Simulation summary

## Si2C3 in I-4m2, No. 119, at 10 GPa
PET-OMat-S (machine-learned potential) results
mean κ_lat (T = 300 K): 108.5 W/mK
300 K lattice thermal conductivity (LTC) transverse to the c axis: 118.3 W/mK
κ_l,avg (300 K, no isotope scattering): 116.1 W/mK